r2SCAN, initial state alone predicts that ReTi15Mg4N20 (P4/m, #83) (element: N) has a mean initial-state estimate of the N 1s binding energy of 396.69 eV and a range of the initial-state estimates of N 1s over the sites of 1.51 eV. r2SCAN, initial state alone gives Hf3MgN4 (Pm-3m, #221) (element: N) a mean initial-state estimate of the N 1s binding energy of 396.99 eV and a range of the initial-state estimates of N 1s over the sites of 0.72 eV. r2SCAN, initial state alone predicts that Ta8MoN9 (R3m) (element: N) has a mean initial-state estimate of the N 1s binding energy of 398.24 eV and a range of the initial-state estimates of N 1s over the sites of 0.12 eV.